DFT results

r2SCAN predicts that ZrTi2Sb3 (Pmc21) has a total magnetic moment per atom of 0.45 μB per atom. r2SCAN gives SrAg2InGe (Imm2) an average volume per atom of 23.4 Å³ per atom. HSE06 predicts that C10H10Cu2O12 (P21/c) has a calculated band gap E_g of 3.74 eV. HSE06 predicts that Tl4US4 (C2/m) has a calculated band gap E_g of 1.98 eV.